Relaxed structures from a DFT study of interstitial Ni in GaAs (F-43m)

They can include metastable forms and reference structures, such as a clean host or a free molecule. Learned potentials proposed many of the starting structures, and made any amorphous part.

A periodic cell (As128Ga128Ni, charge +1, net moment 1 μB), relaxed in HSE06:
257
Lattice="-11.3671 11.3671 11.3671 11.3671 -11.3671 11.3671 11.3671 11.3671 -11.3671" pbc="T T T"
As 12.787 9.945 -9.946
Ga 8.527 11.365 -8.528
As 9.949 9.943 -7.108
As 7.107 12.787 -7.108
Ga 11.378 5.697 -5.666
Ga 8.528 8.526 -5.687
As 7.095 4.264 -4.255
As 12.788 4.262 -4.255
As 9.944 7.108 -4.258
As 7.108 9.948 -4.267
As 12.788 9.942 -4.267
Ga 5.695 8.517 -2.854
Ga 2.855 11.354 -2.857
Ga 5.704 14.195 -2.863
Ga 5.677 2.84 -2.836
Ga 11.366 2.841 -2.833
Ga 17.054 2.844 -2.835
Ga 2.843 5.687 -2.839
Ga 8.526 5.681 -2.839
Ga 14.212 5.685 -2.836
Ga 11.37 8.527 -2.84
Ga 8.532 11.364 -2.846
As 4.303 15.665 -1.462
As 1.42 1.421 -1.419
As 7.1 1.42 -1.418
As 12.787 1.421 -1.417
As 18.474 1.422 -1.418
As 4.259 4.264 -1.418
As 9.944 4.262 -1.418
As 15.629 4.262 -1.418
As 1.423 7.114 -1.413
As 7.106 7.104 -1.421
As 12.787 7.104 -1.42
As 4.275 9.946 -1.434
As 9.949 9.947 -1.421
As 7.112 12.788 -1.423
As 1.418 18.462 -1.413
Ga 2.918 14.245 -0.077
Ga 0 0 0.001
Ga 5.68 -0.002 0.002
Ga 11.365 0.001 0.003
Ga 17.054 -0.001 0.001
Ga 2.84 2.841 0.001
Ga 8.52 2.842 0.001
Ga 14.21 2.841 0.003
Ga 0.002 5.686 0.002
Ga 5.679 5.687 -0.003
Ga 11.368 5.683 0.001
Ga 17.048 5.682 0.003
Ga 2.853 8.546 -0.012
Ga 8.531 8.523 -0.004
Ga 5.698 11.354 -0.015
Ga 2.838 19.89 0.002
As 12.787 -1.42 1.421
As -1.42 1.421 1.421
As 4.26 1.421 1.421
As 9.941 1.421 1.421
As 15.633 1.421 1.421
As 1.42 4.264 1.421
As 7.099 4.267 1.42
As 12.787 4.261 1.421
As -1.414 7.114 1.423
As 4.254 7.114 1.418
As 9.947 7.104 1.421
As 15.627 7.104 1.421
As 7.112 9.947 1.42
As 1.42 9.989 1.421
Ni 1.424 12.788 1.424
As 4.28 12.788 1.421
As 1.42 15.587 1.421
As -1.414 18.462 1.418
As 4.254 18.462 1.423
Ga 5.68 -2.845 2.844
Ga 11.368 -2.841 2.841
Ga 17.048 -2.84 2.838
Ga 2.84 0 2.84
Ga 8.52 -0.001 2.84
Ga 14.21 0.001 2.839
Ga 0 2.841 2.84
Ga 5.68 2.844 2.839
Ga 11.365 2.841 2.839
Ga 17.054 2.842 2.84
Ga -2.839 5.687 2.844
Ga 2.838 5.686 2.839
Ga 8.526 5.682 2.838
Ga 14.206 5.683 2.841
Ga 5.701 8.511 2.829
Ga 11.367 8.526 2.84
Ga 8.533 11.367 2.842
Ga 0.002 19.89 2.839
Ga -0.013 8.546 2.854
Ga 2.919 11.33 2.919
Ga -2.858 11.354 2.856
Ga -0.078 14.244 2.917
Ga 5.698 14.222 2.856
Ga 2.853 17.03 2.854
As 7.106 -4.262 4.262
As 12.787 -4.263 4.261
As 18.465 -4.259 4.264
As 4.259 -1.422 4.26
As 9.944 -1.421 4.259
As 15.629 -1.42 4.259
As 1.42 1.421 4.261
As 7.1 1.422 4.259
As 12.787 1.421 4.258
As -1.419 4.264 4.259
As 4.258 4.266 4.259
As 9.945 4.262 4.259
As 15.63 4.262 4.259
As 1.417 7.114 4.255
As 7.109 7.1 4.264
As 12.787 7.105 4.261
As -1.435 9.946 4.276
As 4.303 9.911 4.304
As 9.949 9.947 4.263
As 1.42 12.788 4.28
As 7.112 12.788 4.264
As 4.275 15.63 4.276
As -1.462 15.664 4.303
As 1.423 18.462 4.255
Ga 5.695 -5.675 5.695
Ga 2.843 -2.845 5.68
Ga 8.526 -2.839 5.681
Ga 14.212 -2.844 5.677
Ga 0.002 -0.002 5.68
Ga 5.677 0.002 5.678
Ga 11.366 0 5.675
Ga 17.054 -0.003 5.676
Ga -2.837 2.84 5.677
Ga 2.838 2.844 5.68
Ga 8.52 2.844 5.676
Ga 14.208 2.841 5.675
Ga -0.003 5.687 5.68
Ga 5.679 5.683 5.68
Ga 11.362 5.685 5.677
Ga 17.048 5.681 5.681
Ga -2.855 8.517 5.695
Ga 2.829 8.511 5.702
Ga 8.527 8.528 5.682
Ga 14.205 8.527 5.682
Ga -0.016 11.354 5.698
Ga 5.704 11.381 5.705
Ga -2.863 14.195 5.704
Ga 2.855 14.222 5.698
As 7.108 -7.106 7.109
As 12.788 -7.1 7.109
As 4.262 -4.262 7.107
As 9.944 -4.267 7.099
As 15.629 -4.263 7.102
As 7.095 -1.422 7.096
As 12.788 -1.42 7.096
As -1.418 1.42 7.101
As 4.258 1.421 7.101
As 9.944 1.421 7.096
As 15.63 1.421 7.096
As -4.255 4.264 7.096
As 1.419 4.267 7.1
As 7.099 4.261 7.1
As 12.786 4.262 7.096
As -1.422 7.104 7.107
As 4.264 7.1 7.11
As 9.945 7.105 7.102
As -4.268 9.948 7.109
As 1.419 9.947 7.112
As 7.112 9.945 7.113
As 12.786 9.942 7.109
As -7.109 12.787 7.108
As -1.423 12.788 7.113
As 4.263 12.788 7.113
Ga 11.369 -8.523 8.528
Ga 8.528 -5.684 8.529
Ga 11.378 -2.855 8.508
Ga 5.68 -2.839 8.527
Ga 2.839 -0.001 8.521
Ga 8.504 0.013 8.505
Ga 0.001 2.842 8.521
Ga 5.675 2.844 8.521
Ga 11.351 2.855 8.51
Ga -2.84 5.681 8.527
Ga 2.837 5.682 8.527
Ga 8.513 5.692 8.513
Ga 14.196 5.697 8.507
Ga -5.688 8.526 8.529
Ga -0.005 8.523 8.532
Ga 5.681 8.528 8.528
Ga 11.364 8.522 8.528
Ga -8.529 11.365 8.528
Ga -2.847 11.364 8.532
Ga 2.841 11.367 8.534
Ga 8.53 11.369 8.531
As 9.949 -7.101 9.949
As 7.098 -4.267 9.944
As 9.905 -1.455 9.906
As 4.258 -1.421 9.945
As 1.42 1.421 9.942
As 7.095 1.421 9.944
As 12.787 1.421 9.928
As -1.418 4.262 9.945
As 4.258 4.262 9.946
As 9.932 4.262 9.933
As -4.258 7.108 9.944
As 1.42 7.104 9.948
As 7.101 7.105 9.946
As -7.109 9.943 9.949
As -1.422 9.947 9.949
As 4.263 9.947 9.949
As 9.948 9.945 9.949
Ga 11.29 -0.035 11.291
Ga 8.527 -8.523 11.37
Ga 8.507 -2.855 11.379
Ga 2.84 -2.841 11.368
Ga 0.002 0.001 11.365
Ga 5.674 0 11.367
Ga -2.834 2.841 11.367
Ga 2.838 2.841 11.365
Ga 8.509 2.855 11.353
Ga -5.666 5.697 11.379
Ga 0 5.683 11.368
Ga 5.676 5.686 11.363
Ga 11.354 5.663 11.355
Ga -2.841 8.527 11.37
Ga 2.839 8.526 11.368
Ga 8.528 8.522 11.364
As 7.108 -7.1 12.789
As 1.42 -1.42 12.788
As 7.095 -1.421 12.789
As -1.417 1.421 12.788
As 4.257 1.421 12.788
As 9.926 1.421 12.788
As -4.255 4.262 12.789
As 1.42 4.261 12.788
As 7.095 4.262 12.787
As -1.42 7.105 12.788
As 4.26 7.105 12.788
As -4.268 9.942 12.789
As 7.108 9.942 12.787
Ga 5.676 -2.844 14.213
Ga 2.838 0.001 14.21
Ga 0.002 2.841 14.21
Ga 5.674 2.841 14.209
Ga -2.836 5.686 14.213
Ga 2.84 5.683 14.207
Ga 8.507 5.697 14.197
As 7.101 -4.263 15.63
As 4.258 -1.42 15.63
As 1.42 1.421 15.634
As 7.095 1.421 15.631
As -1.418 4.262 15.63
As 4.258 4.262 15.631
Ga 0.003 5.682 17.049
Ga 5.68 5.681 17.049
Ga 0.001 -0.001 17.055
Ga 5.675 -0.003 17.055
Ga -2.835 2.844 17.055
Ga 2.839 2.843 17.055
As 4.264 -4.259 18.466
As -1.418 1.421 18.475

A periodic cell (As128Ga128Ni), relaxed in HSE06:
257
Lattice="-11.3671 11.3671 11.3671 11.3671 -11.3671 11.3671 11.3671 11.3671 -11.3671" pbc="T T T"
Ga 11.367 8.525 -8.524
Ga 8.528 11.364 -8.525
As 7.104 7.104 -7.104
As 12.788 7.104 -7.103
As 9.947 9.945 -7.103
As 7.108 12.784 -7.104
Ga 5.684 5.683 -5.683
Ga 11.366 5.684 -5.683
Ga 8.526 8.524 -5.683
Ga 5.686 11.362 -5.684
As 7.106 4.263 -4.262
As 12.786 4.264 -4.262
As 9.946 7.104 -4.262
As 7.105 9.943 -4.263
As 4.269 12.779 -4.258
Ga 5.684 2.844 -2.843
Ga 11.367 2.841 -2.841
Ga 17.048 2.844 -2.841
Ga 2.84 5.683 -2.843
Ga 8.526 5.683 -2.841
Ga 14.207 5.684 -2.842
Ga 5.681 8.524 -2.845
Ga 11.365 8.527 -2.842
Ga 2.844 11.361 -2.839
Ga 8.523 11.369 -2.844
Ga 5.681 14.211 -2.839
As 1.423 1.42 -1.421
As 7.104 1.421 -1.421
As 12.788 1.419 -1.421
As 18.469 1.423 -1.421
As 4.261 4.263 -1.422
As 9.948 4.262 -1.419
As 15.628 4.264 -1.421
As 7.1 7.103 -1.426
As 12.786 7.105 -1.421
As 4.263 9.943 -1.42
As 9.943 9.949 -1.425
As 1.425 12.779 -1.414
As 7.102 12.789 -1.421
As 4.254 15.638 -1.429
As 1.423 18.468 -1.398
Ga 0 0.001 -0.001
Ga 5.689 0.001 0.006
Ga 11.366 -0.001 0
Ga 17.051 0 0
Ga 2.84 2.844 0.001
Ga 8.525 2.842 0.001
Ga 14.207 2.841 -0.002
Ga 0 5.683 0
Ga 5.681 5.683 -0.002
Ga 11.367 5.686 0.001
Ga 2.838 8.524 -0.002
Ga 8.516 8.529 -0.009
Ga 14.206 8.525 0.001
Ga -0.001 11.363 0.003
Ga 5.682 11.368 -0.001
Ga 2.844 14.211 -0.002
Ga 0.007 17.047 0.017
Ga 5.681 17.048 -0.002
Ga 2.845 19.884 0.017
As 1.42 -1.42 1.423
As 7.108 -1.422 1.425
As 12.787 -1.421 1.421
As 18.471 -1.422 1.422
As -1.421 1.421 1.422
As 4.262 1.421 1.421
As 9.946 1.42 1.421
As 15.629 1.421 1.42
As 1.421 4.263 1.423
As 7.102 4.263 1.419
As 12.79 4.263 1.422
As -1.421 7.104 1.42
As 4.257 7.103 1.417
As 9.935 7.109 1.407
As 15.629 7.102 1.422
As 1.42 9.944 1.422
As 7.101 9.949 1.418
As -1.421 12.784 1.425
As 4.262 12.789 1.419
As 1.425 15.623 1.43
As -1.422 18.472 1.423
Ga 5.686 -2.841 2.846
Ga 11.368 -2.842 2.843
Ga 17.05 -2.842 2.842
Ga 2.841 0.001 2.843
Ga 8.528 0 2.844
Ga 14.208 -0.001 2.841
Ga -0.001 2.842 2.842
Ga 5.684 2.842 2.842
Ga 11.367 2.843 2.841
Ga 17.056 2.836 2.841
Ga 14.243 5.649 2.846
Ga -2.841 5.683 2.841
Ga 2.842 5.683 2.843
Ga 8.518 5.695 2.835
Ga 0 8.524 2.843
Ga 5.674 8.529 2.833
Ga 11.356 8.535 2.817
Ga -2.842 11.364 2.844
Ga 2.839 11.369 2.84
Ga 8.525 11.367 2.841
Ga -0.001 14.206 2.846
Ga 5.682 14.21 2.841
Ga 2.844 17.048 2.848
Ga -2.843 17.05 2.843
As 12.788 7.104 4.198
As 7.105 -4.262 4.265
As 12.788 -4.263 4.263
As 4.262 -1.421 4.263
As 9.947 -1.422 4.264
As 15.629 -1.421 4.262
As 1.42 1.421 4.263
As 7.104 1.42 4.263
As 12.787 1.419 4.262
As 15.645 4.247 4.282
As -1.421 4.263 4.262
As 4.263 4.262 4.264
As 9.934 4.263 4.251
As -4.261 7.105 4.262
As 1.421 7.104 4.263
As 7.09 7.109 4.252
As -1.42 9.945 4.264
As 4.258 9.949 4.26
As 9.945 9.946 4.263
As -4.262 12.788 4.263
As 1.42 12.787 4.265
As 7.101 12.79 4.26
As -1.422 15.63 4.263
As 4.263 15.628 4.266
Ga 5.681 -5.681 5.685
Ga 11.365 -5.683 5.682
Ga 2.841 -2.841 5.684
Ga 8.526 -2.842 5.685
Ga 14.208 -2.842 5.683
Ga 0.001 -0.001 5.684
Ga 5.683 -0.001 5.683
Ga 11.367 -0.001 5.684
Ga -2.838 2.838 5.683
Ga 2.842 2.841 5.684
Ga 8.524 2.843 5.684
Ga 14.212 2.824 5.691
Ga 11.361 5.636 5.678
Ga -5.666 5.68 5.691
Ga 0 5.684 5.683
Ga 5.684 5.685 5.684
Ga -2.841 8.525 5.684
Ga 2.841 8.527 5.682
Ga 8.5 8.536 5.673
Ga -5.685 11.368 5.684
Ga 0 11.366 5.685
Ga 5.673 11.376 5.68
Ga -2.842 14.209 5.683
Ga 2.838 14.211 5.685
Ni 12.007 7.886 6.323
As 7.1 -7.1 7.106
As 12.787 -7.104 7.103
As 4.26 -4.261 7.105
As 9.946 -4.263 7.105
As 15.628 -4.264 7.103
As 1.421 -1.421 7.105
As 7.103 -1.421 7.104
As 12.788 -1.422 7.105
As -1.419 1.42 7.104
As 4.261 1.419 7.105
As 9.945 1.419 7.104
As 12.791 4.24 7.107
As -4.254 4.256 7.109
As 1.421 4.264 7.103
As 7.105 4.262 7.107
As -7.082 7.101 7.108
As -1.42 7.104 7.105
As 4.262 7.105 7.103
As 9.881 7.104 7.105
As -4.261 9.947 7.104
As 1.421 9.946 7.105
As 7.09 9.957 7.1
As -7.105 12.787 7.107
As -1.421 12.788 7.104
As 4.257 12.792 7.106
Ga 8.526 -5.684 8.526
Ga 5.684 -2.842 8.526
Ga 11.366 -2.842 8.525
Ga 2.842 -0.002 8.526
Ga 8.524 -0.001 8.525
Ga 0.001 2.844 8.522
Ga 5.681 2.841 8.525
Ga 11.374 2.824 8.529
Ga -2.836 5.681 8.528
Ga 2.841 5.684 8.524
Ga 14.195 5.697 8.512
Ga -5.667 8.518 8.529
Ga 0 8.526 8.525
Ga 5.683 8.525 8.523
Ga -2.841 11.368 8.525
Ga 2.842 11.366 8.526
Ga 8.517 11.374 8.514
Ga 8.529 5.649 8.56
Ga 11.361 8.531 8.573
Ga -8.491 11.363 8.56
As 9.947 -7.106 9.947
As 7.106 -4.263 9.946
As 12.786 -4.264 9.945
As 4.263 -1.423 9.948
As 9.945 -1.421 9.946
As 1.422 1.425 9.941
As 7.103 1.421 9.946
As -1.418 4.261 9.947
As 4.262 4.264 9.945
As 1.421 7.106 9.945
As 7.105 7.102 9.946
As -1.421 9.946 9.946
As 4.263 9.944 9.947
As 9.934 9.958 9.946
As 9.965 4.247 9.962
As -4.254 7.1 9.953
As -7.089 9.927 9.962
Ga 8.525 -8.526 11.367
Ga 5.684 -5.683 11.365
Ga 8.525 -2.842 11.367
Ga -0.004 0.009 11.358
Ga 5.683 0 11.368
Ga -2.843 2.843 11.366
Ga 2.841 2.843 11.365
Ga 8.524 2.836 11.373
Ga 0.001 5.686 11.365
Ga 5.681 5.684 11.368
Ga -2.838 8.526 11.37
Ga 2.841 8.525 11.368
Ga 8.524 8.524 11.366
As 7.104 -7.104 12.787
As 1.416 -1.411 12.774
As 7.105 -1.422 12.788
As -1.424 1.423 12.786
As 4.262 1.422 12.787
As -4.265 4.263 12.786
As 1.422 4.268 12.784
As 7.103 4.263 12.788
As -7.098 7.1 12.797
As -1.419 7.105 12.789
As 4.262 7.104 12.79
Ga 5.682 -2.843 14.208
Ga 2.83 0.007 14.202
Ga 5.683 2.841 14.209
Ga -0.004 2.851 14.2
Ga -2.844 5.686 14.207
Ga 2.842 5.683 14.21
As 4.262 -1.409 15.618
As 1.416 1.435 15.62
As -1.425 4.266 15.627
As 4.263 4.261 15.631
Ga 2.888 -2.836 17.046
Ga -0.011 0.025 17.041
Ga -2.851 2.851 17.047
Ga 2.839 2.841 17.051
As 1.421 -1.356 18.472
As -1.432 1.435 18.467
Ga 0 2.841 19.89

A periodic cell (As128Ga128Ni, charge +1, net moment 1 μB), relaxed in DD-r2SCAN (8.6% exact exchange):
257
Lattice="-11.3152 11.3152 11.3152 11.3152 -11.3152 11.3152 11.3152 11.3152 -11.3152" pbc="T T T"
As 12.729 9.899 -9.901
Ga 8.489 11.313 -8.489
As 9.904 9.897 -7.076
As 7.075 12.729 -7.076
Ga 8.489 8.487 -5.661
Ga 14.146 8.482 -5.661
Ga 11.326 5.669 -5.641
As 7.063 4.245 -4.235
As 12.729 4.243 -4.235
As 9.898 7.075 -4.239
As 7.076 9.902 -4.248
As 12.73 9.896 -4.248
Ga 5.651 2.827 -2.823
Ga 11.314 2.828 -2.82
Ga 16.977 2.831 -2.821
Ga 2.831 5.662 -2.825
Ga 8.487 5.655 -2.826
Ga 14.147 5.66 -2.822
Ga 5.669 8.478 -2.841
Ga 11.318 8.487 -2.828
Ga 8.493 11.313 -2.834
Ga 5.677 14.131 -2.848
As 4.279 15.588 -1.451
As 1.414 1.414 -1.412
As 7.067 1.414 -1.411
As 12.729 1.414 -1.41
As 18.391 1.415 -1.411
As 4.239 4.245 -1.411
As 9.899 4.243 -1.411
As 15.559 4.243 -1.411
As 1.416 7.083 -1.406
As 7.074 7.072 -1.414
As 12.729 7.072 -1.413
As 4.257 9.902 -1.428
As 9.904 9.902 -1.415
As 7.081 12.73 -1.417
As 1.411 18.376 -1.406
Ga 2.901 14.17 -0.073
Ga 0 0 0.001
Ga 5.653 -0.002 0.003
Ga 11.312 0.001 0.003
Ga 16.977 -0.001 0.002
Ga 2.827 2.829 0.001
Ga 8.481 2.83 0.002
Ga 14.145 2.828 0.003
Ga 0.002 5.661 0.003
Ga 5.653 5.662 -0.003
Ga 11.316 5.657 0.001
Ga 16.971 5.657 0.003
Ga 2.841 8.509 -0.013
Ga 8.493 8.484 -0.004
Ga 5.675 11.302 -0.015
Ga 2.825 19.799 0.003
As 12.729 -1.413 1.414
As -1.413 1.414 1.414
As 4.241 1.414 1.414
As 9.895 1.414 1.414
As 15.562 1.414 1.414
As 1.414 4.245 1.414
As 7.066 4.248 1.414
As 12.729 4.242 1.414
As -1.407 7.083 1.417
As 4.234 7.083 1.412
As 9.902 7.072 1.414
As 15.556 7.072 1.414
As 1.414 9.948 1.415
As 7.08 9.901 1.414
Ni 1.417 12.73 1.417
As 4.266 12.73 1.414
As 1.414 15.512 1.415
As -1.407 18.376 1.412
As 4.234 18.376 1.417
Ga 5.653 -2.833 2.832
Ga 11.316 -2.828 2.828
Ga 2.827 0 2.828
Ga 8.481 -0.001 2.827
Ga 14.145 0.001 2.826
Ga 0 2.829 2.828
Ga 5.653 2.831 2.826
Ga 11.312 2.828 2.826
Ga 16.977 2.83 2.827
Ga -2.826 5.662 2.831
Ga 2.825 5.661 2.826
Ga 8.487 5.657 2.825
Ga 14.142 5.657 2.828
Ga -0.013 8.51 2.842
Ga 5.673 8.475 2.818
Ga 11.316 8.487 2.827
Ga 8.495 11.316 2.829
Ga 5.675 14.158 2.844
Ga 2.841 16.95 2.842
Ga 0.002 19.799 2.826
Ga 2.902 11.288 2.902
Ga -0.074 14.17 2.901
As 7.074 -4.243 4.243
As 12.729 -4.243 4.242
As 18.382 -4.24 4.245
As 4.239 -1.416 4.24
As 9.899 -1.414 4.24
As 15.559 -1.414 4.24
As 1.414 1.414 4.241
As 7.067 1.415 4.24
As 12.729 1.414 4.239
As -1.412 4.245 4.24
As 4.239 4.247 4.24
As 9.899 4.242 4.24
As 15.559 4.243 4.24
As 1.411 7.083 4.235
As 7.076 7.069 4.245
As 12.729 7.072 4.242
As 9.904 9.901 4.244
As 7.081 12.729 4.246
As 1.416 18.376 4.235
As -1.43 9.902 4.257
As 4.28 9.871 4.28
As 1.414 12.729 4.265
As -1.452 15.588 4.28
As 4.257 15.557 4.257
Ga 11.314 0 5.649
Ga 8.481 2.831 5.65
Ga 14.143 2.828 5.649
Ga 11.318 -5.658 5.657
Ga 5.669 -5.649 5.67
Ga 8.487 -2.826 5.655
Ga 14.147 -2.831 5.651
Ga 0.002 -0.002 5.654
Ga 5.651 0.002 5.652
Ga 16.977 -0.002 5.65
Ga -2.824 2.827 5.652
Ga 2.825 2.831 5.654
Ga -0.003 5.662 5.654
Ga 5.653 5.657 5.654
Ga 11.31 5.66 5.651
Ga 16.97 5.655 5.655
Ga -2.842 8.478 5.67
Ga 2.817 8.475 5.674
Ga 8.488 8.489 5.656
Ga 14.14 8.487 5.657
Ga -0.016 11.302 5.675
Ga 5.677 11.328 5.677
Ga -2.849 14.131 5.677
Ga 2.843 14.158 5.675
As 7.076 -7.073 7.077
As 12.73 -7.067 7.077
As 4.243 -4.243 7.074
As 9.898 -4.246 7.068
As 15.558 -4.243 7.07
As 7.063 -1.416 7.064
As 12.729 -1.414 7.063
As -1.411 1.414 7.068
As 4.239 1.415 7.068
As 9.898 1.414 7.063
As 15.56 1.415 7.063
As -4.236 4.245 7.064
As 1.413 4.248 7.067
As 7.066 4.242 7.067
As 12.728 4.243 7.063
As -1.415 7.072 7.074
As 4.244 7.069 7.076
As 9.9 7.072 7.07
As -4.249 9.902 7.077
As 1.413 9.901 7.081
As 7.079 9.9 7.08
As 12.728 9.896 7.077
As -7.077 12.729 7.076
As -1.417 12.73 7.081
As 4.245 12.729 7.081
Ga 11.317 -8.484 8.49
Ga 8.489 -5.658 8.49
Ga 5.654 -2.826 8.488
Ga 11.325 -2.84 8.47
Ga 2.826 -0.001 8.482
Ga 8.466 0.013 8.467
Ga 14.158 -0.013 8.469
Ga 0.001 2.83 8.482
Ga 5.649 2.831 8.482
Ga 11.299 2.842 8.469
Ga -2.827 5.655 8.488
Ga 2.825 5.657 8.488
Ga 8.473 5.666 8.474
Ga 14.132 5.669 8.47
Ga -5.662 8.487 8.49
Ga -0.005 8.484 8.493
Ga 5.655 8.489 8.489
Ga 11.312 8.482 8.49
Ga -8.49 11.313 8.49
Ga -2.834 11.313 8.494
Ga 2.828 11.316 8.495
Ga 8.492 11.317 8.492
As 9.904 -7.068 9.904
As 7.067 -4.246 9.899
As 4.239 -1.414 9.9
As 9.864 -1.444 9.864
As 1.414 1.414 9.896
As 7.062 1.414 9.898
As 12.729 1.415 9.879
As -1.412 4.243 9.9
As 4.239 4.243 9.9
As 9.886 4.242 9.887
As -4.24 7.075 9.899
As 1.414 7.072 9.902
As 7.069 7.072 9.901
As -7.076 9.897 9.904
As -1.416 9.902 9.904
As 4.243 9.901 9.904
As 9.903 9.899 9.904
Ga 11.242 -0.026 11.244
Ga 8.489 -8.484 11.318
Ga 2.827 -2.828 11.317
Ga 8.469 -2.84 11.326
Ga 0.002 0.001 11.313
Ga 5.648 0 11.315
Ga -2.82 2.829 11.315
Ga 2.825 2.828 11.313
Ga 8.467 2.842 11.3
Ga 11.302 5.634 11.303
Ga -5.642 5.669 11.326
Ga 0 5.657 11.317
Ga 5.65 5.66 11.311
Ga -2.828 8.487 11.319
Ga 2.826 8.487 11.316
Ga 8.489 8.482 11.313
As 7.076 -7.067 12.73
As 1.414 -1.413 12.73
As 7.062 -1.415 12.73
As -1.411 1.414 12.73
As 4.238 1.414 12.73
As 9.876 1.415 12.73
As -4.235 4.243 12.73
As 1.414 4.242 12.73
As 7.062 4.244 12.729
As -1.413 7.072 12.73
As 4.241 7.072 12.73
As -4.249 9.896 12.73
As 7.076 9.896 12.729
Ga 5.65 -2.831 14.148
Ga 2.825 0.001 14.146
Ga 0.002 2.828 14.146
Ga 5.648 2.829 14.144
Ga -2.822 5.66 14.148
Ga 2.827 5.657 14.143
Ga 8.469 5.669 14.133
Ga 5.656 8.487 14.141
Ga 8.467 -0.014 14.159
As 7.069 -4.243 15.558
As 4.239 -1.414 15.559
As 1.414 1.414 15.563
As 7.062 1.415 15.561
As -1.411 4.243 15.559
As 4.239 4.243 15.56
Ga 0.001 -0.001 16.978
Ga 5.649 -0.003 16.978
Ga -2.822 2.831 16.978
Ga 2.826 2.83 16.978
Ga 5.654 5.655 16.971
As 4.244 -4.24 18.383
As -1.411 1.415 18.391
